## alpha-gallium sesquioxide (space group R-3c), Ba atom occupying a Ga lattice site
HSE results
remark: this charge state isn't settled
distance from the Ba atom to its nearest neighbour, O (charge -1): 2.28 Å
displacement of the Ba atom from the lattice site (charge -1): 0.56 Å

## B-diniobium pentoxide, Ba atom occupying a Nb lattice site
DD-RSH-CAM results
distance from the Ba atom to its nearest neighbour, O (charge -1): 2.43 Å
displacement of the Ba atom from the lattice site (charge -1): 0.55 Å
distance from the Ba atom to its nearest neighbour, O (charge -3): 2.44 Å
displacement of the Ba atom from the lattice site (charge -3): 0.48 Å